Simulation summary

wurtzite ZnO [P63mc], H migration by the interstitial mechanism, path: the lowest for long-range travel, charge +1 by r²SCAN (remark: a rival form or path lies close; not checked against measurements) → migration volume ΔV<sub>m</sub> = ∂E<sub>m</sub>/∂P -5.1 Å³, dE_m/dε for in-plane biaxial strain, (001) plane (ε > 0 in tension) -8 meV/%, lowest (signed) strain coefficient of the migration energy among orientations, under uniaxial tension along [100] -7 meV/%, (∂E<sub>m</sub>/∂ε)_max over orientations, uniaxial stress along [100], tension positive 0 meV/%
beta-gallium sesquioxide [C2/m], migration of the N<sub>O</sub>–V<sub>O</sub> pair, path: the lowest for long-range travel along one line, charge +1 by GGA-PBEsol (remark: a rival form or path lies close; not checked against measurements) → migration volume ΔV<sub>m</sub> = ∂E<sub>m</sub>/∂P -0.4 Å³, dE_m/dε for in-plane biaxial strain, (001) plane (ε > 0 in tension) 18 meV/%, change in migration barrier per unit tensile strain, uniaxial stress along [100] -37 meV/%
bixbyite yttrium sesquioxide, diffusion of interstitial carbon, path: the lowest for long-range travel, charge +4 by r²SCAN (remark: a rival form or path lies close; not checked against measurements) → migration volume ΔV<sub>m</sub> = ∂E<sub>m</sub>/∂P -3.2 Å³, strain derivative of the migration barrier for biaxial strain in the (001) plane (tensile positive), minimum over orientations -61 meV/%, strain derivative of the migration barrier for biaxial strain in the (001) plane (tensile positive), maximum over orientations 81 meV/%, lowest (signed) strain coefficient of the migration energy among orientations, under uniaxial tension along [110] -44 meV/%, (∂E<sub>m</sub>/∂ε)_max over orientations, uniaxial stress along [110], tension positive 86 meV/%
C54 titanium disilicide, migration of the Au<sub>Ti</sub>–V<sub>Ti</sub> pair, path: the lowest for long-range travel along one line by GGA-PBEsol (remark: a rival form or path lies close; not checked against measurements) → migration volume ΔV<sub>m</sub> = ∂E<sub>m</sub>/∂P 8.0 Å³, dE_m/dε for in-plane biaxial strain, (001) plane (ε > 0 in tension) -116 meV/%, change in migration barrier per unit tensile strain, uniaxial stress along [100] -65 meV/%